r²SCAN+rVV10 predicts that RhCl4F6 (P21/c) has a magnetic moment of 0.00 μB per atom. DFT (r2SCAN) predicts that Gd6NiSi2S14 (P3) has an energy above hull of 0.0 meV/atom, a cohesive energy of 5.27 eV/atom and a density of 5.18 g/cm³. DFT (r2SCAN) gives Ba2NiZnN (P4/mmm) a plasma frequency of 2.64 eV, a rms Fermi velocity of 3.66 ×10⁵ m/s, a resistivity times mean free path of 28.9 ×10⁻¹⁶ Ω m², a lowest plasma frequency of 2.56 eV, a highest plasma frequency of 2.80 eV and a resistivity times mean free path along best axis of 22.3 ×10⁻¹⁶ Ω m². r²SCAN+rVV10 gives Tl2MgSnS4 (I-42m) a theoretical band gap of 1.11 eV. DFT (r2SCAN) gives Pt2NiTe4 (C2/m, No. 12) a volume of 22.5 Å³ per atom. DFT (r2SCAN) gives AuPdCa2As2 (P-6m2, No. 187) a bulk modulus of 72 GPa. r²SCAN+rVV10 gives CaLa2Te2 (P4/mbm) a nearest neighbours (La–Te) of 3.25 Å and a nearest neighbours (Ca–Te) of 3.29 Å. DFT (r2SCAN) gives Sr8PdGe2 (C2/m) a mean interband ε2 from 800 to 2500 nm of 21. In the lab, NaCaAlF6·H2O (C2/c) shows a density of 2.976 g/cm³ (pachnolite, single crystal). DFT (r2SCAN) gives pachnolite (NaCaAlF6·H2O) an energy above hull of 0.0 meV/atom, a cohesive energy of 4.77 eV/atom and a density of 3.01 g/cm³. DFT (r2SCAN) gives InZnHfMg (Pmmm, No. 47) a unscreened plasma energy of free electrons of 4.75 eV, a least unscreened plasma energy over polarisations of 4.58 eV, a lowest plasmon of 13.28 eV, a sunlight absorbed by an opaque piece of 45 %, a daylight through a 10 nm film of 23 % and a width of hyperbolic range of 0.00 eV. r²SCAN+rVV10 gives HgAg2Rb3Cl9 (P-3m1, No. 164) an electrons per atom (filled shells, Rb 4p) of 6.0, a band centre from the Fermi level (filled shells, Rb 4p) of -9.71 eV, an electrons per atom (filled shells, Ag 4d) of 9.5, a band centre from the Fermi level (filled shells, Ag 4d) of -3.56 eV, an electrons per atom (filled shells, Hg 5d) of 9.9 and a band centre from the Fermi level (filled shells, Hg 5d) of -6.37 eV. DFT (r2SCAN) gives InRh3Ca2 (R-3m, No. 166) (remark: metallic, and in good metals electrons carry most of the heat) a bulk over shear modulus of 2.52, a longitudinal sound speed of 4.81 km/s, a transverse sound speed of 2.45 km/s, a mean sound speed of 2.75 km/s, a Debye temperature of 306 K and a minimum lattice thermal conductivity of 0.76 W/(m K). DFT (r2SCAN) predicts that Li3ZnCO7P (P2_1, No. 4) has a mean Bader basin volume (Li) of 3.3 Å³, a mean Bader basin volume (Zn) of 9.3 Å³, a mean Bader basin volume (C) of 3.3 Å³, a mean Bader basin volume (P) of 2.8 Å³ and a mean Bader basin volume (O) of 15.3 Å³. DFT (r2SCAN) gives Al3Ir2NiHfSc2 (Amm2, No. 38) a reflectance (450 nm) of 56 %, a reflectance (550 nm) of 52 %, a reflectance (633 nm) of 51 % and a reflectance (650 nm) of 52 %. DFT (r2SCAN) gives ordered Sr0.2Ca0.8Mg (P4/mmm, No. 123) a mean Bader charge (Sr) of 1.13 e, a mean Bader charge (Ca) of 1.20 e and a mean Bader charge (Mg) of -1.19 e. DFT (r2SCAN) gives CaHfIrO6 (P-31c) a hole mass (in the ab plane) of 3.8 m_e and a hole mass (along c) of 7.1 m_e.